Simulation summary

| crystal | space group | case | functional | remark | result |
|---|---|---|---|---|---|
| zinc-blende GaAs | F-43m | C on As's site next to interstitial Li, charge 0, C3v symmetry, local vibrational mode: the 3rd highest of 4, 2-fold degenerate | PBEsol at r²SCAN's lattice | - | harmonic vibrational frequency (64-site supercell, single k-point) 397 cm-1 |
| m-HfO$_{2}$(-111) fluorinated to 18.3 F per nm² | - | reaction Hf(NMe2)3* + F* → Hf vacancy + HfF(NMe2)3(g) at a top Hf atom (originally bonded to 6 F; already out on the surface, 6.3 Å from its lattice site), 1.31 nm² supercell with the surface rebuilt | RPBE//r²SCAN+rVV10 | not checked against measurements; the last uptake includes an O atom's return to its site; the surface has many rebuilt forms, and lower ones may exist; the surface is metastable, as it has a lower form | energy required for desorption of the etch product 0.53 eV |